Calculated properties

According to DD-RSH-CAM, a Co dopant on a W site in 2H-tungsten disulfide (remark: this method missed its lab check on levels) has a ZPL energy for hole capture by the -2 charge state of 0.98 eV, a relaxation energy for hole capture in charge state -2 of 0.03 eV, a peak emission energy Eem for hole capture at charge -2 (if radiative) of 0.95 eV and a FWHM at 300 K of the luminescence from hole capture by a centre of charge -2 of 0.10 eV. According to r²SCAN with HSE06 band edges + a polaron self-interaction correction, a Ni dopant on a Pb site in tetragonal lead titanate (remark: this method missed its lab check on levels) has a ZPL energy for electron capture by the +1 charge state of 2.06 eV, a relaxation energy for electron capture in charge state +1 of 0.70 eV, an average phonon energy for electron capture in charge state +1 of 64 meV, a lower bound on the Huang–Rhys factor S for electron capture in charge state +1 of 11.0, a classical barrier height Eb for radiationless electron capture at defect charge +1 of 0.66 eV and an emission FWHM at 300 K for electron capture in charge state +1 of 0.54 eV. At the r²SCAN with HSE06 band edges level, a Cl interstitial defect in monoclinic zirconia (remark: a lower state may be missing; a charge may not be stable) shows a ZPL energy for electron capture by the 0 charge state of 3.32 eV, a relaxation energy for electron capture in charge state 0 of 1.43 eV, an average phonon energy for electron capture in charge state 0 of 49 meV, a lower bound on the Huang–Rhys factor S for electron capture in charge state 0 of 29.0, a classical barrier height Eb for radiationless electron capture at defect charge 0 of 0.62 eV and an emission FWHM at 300 K for electron capture in charge state 0 of 0.73 eV. At the HSE06 level, H on As's site in cubic BAs (F-43m) shows a ZPL energy for hole capture by the -1 charge state of 1.03 eV, a relaxation energy for hole capture in charge state -1 of 0.10 eV, an avg. phonon energy (h⁺ capture at q = -1) of 65 meV, a lower bound on the Huang–Rhys factor S for hole capture in charge state -1 of 1.5, a classical hole capture barrier (q = -1) of 2.15 eV and a peak emission energy Eem for hole capture at charge -1 (if radiative) of 0.93 eV. According to DD-RSH-CAM, a Ga dopant on a Mo site in molybdenite (molybdenum disulfide) (No. 194) (remark: this method missed its lab check on levels) has a ZPL energy for electron capture by the 0 charge state of 1.02 eV, a relaxation energy for electron capture in charge state 0 of 0.02 eV, a luminescence band maximum for radiative capture of an electron by the defect with charge 0 of 1.00 eV and an emission FWHM at 300 K for electron capture in charge state 0 of 0.08 eV. At the DD-RSH-CAM level, a Ti interstitial defect in 3C-silicon carbide (No. 216) (remark: a lower state may be missing; this method missed its lab check on levels) shows a ZPL energy for hole capture by the +2 charge state of 1.34 eV, a relaxation energy for hole capture in charge state +2 of 0.25 eV, an avg. phonon energy (h⁺ capture at q = +2) of 94 meV, a lower bound on the Huang–Rhys factor S for hole capture in charge state +2 of 2.6, a classical hole capture barrier (q = +2) of 1.21 eV and a peak emission energy Eem for hole capture at charge +2 (if radiative) of 1.09 eV. According to r²SCAN with HSE06 band edges + a polaron self-interaction correction, Na on Zr's site in HfZrO4 (P-1) (an ordered alloy) (remark: an unsure finite-size correction; a charge may not be stable) has a ZPL energy for electron capture by the -2 charge state of 3.79 eV, a relaxation energy for electron capture in charge state -2 of 1.34 eV, an average phonon energy for electron capture in charge state -2 of 59 meV, a lower bound on the Huang–Rhys factor S for electron capture in charge state -2 of 22.8, a classical barrier height Eb for radiationless electron capture at defect charge -2 of 1.13 eV and an emission FWHM at 300 K for electron capture in charge state -2 of 0.73 eV. According to DD-RSH-CAM, a Mo interstitial defect in α-aluminum fluoride (remark: a lower state may be missing; this method missed its lab check on levels) has a ZPL energy for electron capture by the +3 charge state of 7.81 eV, a relaxation energy for electron capture in charge state +3 of 1.77 eV, an average phonon energy for electron capture in charge state +3 of 70 meV, a lower bound on the Huang–Rhys factor S for electron capture in charge state +3 of 25.2, a classical barrier height Eb for radiationless electron capture at defect charge +3 of 5.16 eV and a luminescence band maximum for radiative capture of an electron by the defect with charge +3 of 6.04 eV. According to HSE06, a Zr dopant on an Al site in Al₇BN₈ (No. 8) (ordered compound, not a random alloy, Wyckoff site 4b, 4 × N at d_avg = 1.90 Å) (remark: this method missed its lab check on levels) has a ZPL energy for hole capture by the 0 charge state of 3.66 eV, a relaxation energy for hole capture in charge state 0 of 0.95 eV, an avg. phonon energy (h⁺ capture at q = 0) of 85 meV, a lower bound on the Huang–Rhys factor S for hole capture in charge state 0 of 11.2, a classical hole capture barrier (q = 0) of 1.92 eV and a peak emission energy Eem for hole capture at charge 0 (if radiative) of 2.71 eV. At the DD-RSH-CAM level, a Zr dopant on a Sr site in tausonite (strontium titanate) shows a ZPL energy for hole capture by the +1 charge state of 3.87 eV, a relaxation energy for hole capture in charge state +1 of 1.01 eV, an avg. phonon energy (h⁺ capture at q = +1) of 93 meV, a lower bound on the Huang–Rhys factor S for hole capture in charge state +1 of 10.9, a classical hole capture barrier (q = +1) of 2.03 eV and a peak emission energy Eem for hole capture at charge +1 (if radiative) of 2.86 eV. At the r²SCAN with HSE06 band edges level, interstitial Ta in zinc-blende GaP (F-43m) (remark: a lower state may be missing) shows a ZPL energy for electron capture by the +2 charge state of 1.32 eV, a relaxation energy for electron capture in charge state +2 of 0.16 eV, an average phonon energy for electron capture in charge state +2 of 29 meV, a lower bound on the Huang–Rhys factor S for electron capture in charge state +2 of 5.5, a classical barrier height Eb for radiationless electron capture at defect charge +2 of 2.12 eV and an emission FWHM at 300 K for electron capture in charge state +2 of 0.22 eV. According to r²SCAN+rVV10 with HSE06 band edges, a C interstitial defect in wurtzite cadmium selenide (No. 186) (remark: a lower state may be missing) has a ZPL energy for hole capture by the 0 charge state of 1.00 eV, a relaxation energy for hole capture in charge state 0 of 0.40 eV, an avg. phonon energy (h⁺ capture at q = 0) of 42 meV, a classical hole capture barrier (q = 0) of 0.22 eV and a FWHM at 300 K of the luminescence from hole capture by a centre of charge 0 of 0.37 eV. According to r²SCAN with HSE06 band edges + a polaron self-interaction correction, H on O's site in rutile TiO2 (P42/mnm) (remark: this method missed its lab check on levels) has a ZPL energy for hole capture by the 0 charge state of 3.20 eV, a relaxation energy for hole capture in charge state 0 of 0.60 eV, an avg. phonon energy (h⁺ capture at q = 0) of 83 meV, a lower bound on the Huang–Rhys factor S for hole capture in charge state 0 of 7.2, a classical hole capture barrier (q = 0) of 2.79 eV and a FWHM at 300 K of the luminescence from hole capture by a centre of charge 0 of 0.55 eV. At the DD-RSH-CAM level, Sn on B's site in BN (F-43m) (remark: this method missed its lab check on levels) shows a ZPL energy for hole capture by the 0 charge state of 6.35 eV, a relaxation energy for hole capture in charge state 0 of 0.64 eV, an avg. phonon energy (h⁺ capture at q = 0) of 117 meV, a lower bound on the Huang–Rhys factor S for hole capture in charge state 0 of 5.5, a classical hole capture barrier (q = 0) of 12.65 eV and a peak emission energy Eem for hole capture at charge 0 (if radiative) of 5.70 eV. At the HSE06 level, a W dopant on a Ga site in CuAu-ordered GaAlAs₂ (ordered alloy) shows a ZPL energy for hole capture by the 0 charge state of 1.13 eV, a relaxation energy for hole capture in charge state 0 of 0.12 eV, a peak emission energy Eem for hole capture at charge 0 (if radiative) of 1.01 eV and a FWHM at 300 K of the luminescence from hole capture by a centre of charge 0 of 0.18 eV. At the r²SCAN with HSE06 band edges level, a N interstitial defect in alpha-alumina (remark: a lower state may be missing) shows a ZPL energy for electron capture by the 0 charge state of 4.16 eV, a relaxation energy for electron capture in charge state 0 of 1.84 eV, an average phonon energy for electron capture in charge state 0 of 85 meV, a lower bound on the Huang–Rhys factor S for electron capture in charge state 0 of 21.6, a classical barrier height Eb for radiationless electron capture at defect charge 0 of 0.73 eV and an emission FWHM at 300 K for electron capture in charge state 0 of 0.97 eV.